Calculated properties

At the r2SCAN meta-GGA level, monoclinic CuCdGaS3 (Cm) shows a ρ_calc of 4.58 g/cm3, a decomposition energy ΔEd (compound minus competing phases) of 28 meV atom⁻¹ and a cohesive energy per atom of 3.49 eV/atom.